| Compound | Case | Functional | Remark | Result |
|---|---|---|---|---|
| amorphous Al₂O₃ surface with F at an areal density of 7.2 atoms/nm² | surface Al atom (bonded to F and 4 O, and to Cl of the adsorbate; 1.8 Å below the adsorbate-free surface's top heavy atom) beside intact adsorbed SiMe3Cl, adsorbate coverage of 0.90 per nm² | r2SCAN ΔSCF on r2SCAN+rVV10 geometries | its lab check passed, but had no case like this; one small patch, and a learned potential made the glass; the surface is metastable, as it has a lower form; its calibration, in a metal, may not carry over | core-level Al 2p3/2 binding energy (from the vacuum level of the adsorbate-free surface, calibrated to one measured line) 81.88 eV |
| clean NiAl(110) | surface Al atom (bonded to 6 Ni and 4 Al, and to Cl of the adsorbate; 0.1 Å above the adsorbate-free surface's top heavy atom; one of 2 alike) beside reacted SiCl4 (split into Cl3Si (on Al and Ni) and Cl (on Al and Ni)), adsorbate coverage of 1.08 per nm² | RPBE ΔSCF on r2SCAN+rVV10 geometries | its lab check passed, but had no case like this; its calibration, in a metal, may not carry over; other products may be lower | core-level Al 2p3/2 binding energy (from the Fermi level, calibrated to one measured line) 72.86 eV |